Simulation summary

[r2SCAN+D3(BJ)] 2Ha-TaSe2 (remark: without LO-TO splitting): highest zone-center phonon = 267 cm⁻¹
[DFT-PBEsol] InGaAl2Sb4 [Amm2]: elastic Debye temperature = 246.2 K
[DFT-PBEsol] In1 Sc3 [P63/mmc, #194], lattice parameters set to Ti3In values: lowest optical phonon at the zone centre (negative if imaginary) = 90.53 cm⁻¹
[PET-MAD-S 1.6 (machine-learned potential)] Hg2Zn3S5 [R3m]: formation energy = -0.67 eV per atom